Crystal  Space group  Method  Result
Lu$_{3}$Co$_{2}$Si$_{3}$(001) surface  Cmcm, no. 63  DFT-r2SCAN  surface energy 1.52 J/m²
ScFe$_{3}$Si$_{2}$  Pmmn, no. 59  DFT-r2SCAN  shear modulus 73 GPa; Young's modulus 187 GPa
Ag6SiO4(SO4)  I41/amd  DFT-HSE06  calculated least direct gap 0.91 eV
TlVO3  Pbcm  DFT-HSE06  calculated least direct gap 4.08 eV; calculated band gap with spin-orbit coupling 3.99 eV
Mg$_{3}$ZrCd$_{4}$  P4/mmm, no. 123  r2SCAN+rVV10  shear modulus 33 GPa; Young's modulus 85 GPa
TiAuAl(10$\bar{1}$2) surface  P6$_{3}$/mmc, no. 194  DFT-r2SCAN  work function 4.24 eV
Sc$_{4}$CoZn$_{3}$  P4/mmm, no. 123  DFT-r2SCAN  density 5.08 g/cm³; energy above competing phases 3 meV/atom; cohesive energy 3.55 eV/atom; states at Fermi level 0.59 per eV per atom
Ba$_{3}$Al$_{2}$Sn$_{2}$  Immm, no. 71  DFT-PBEsol  formation energy -0.54 eV per atom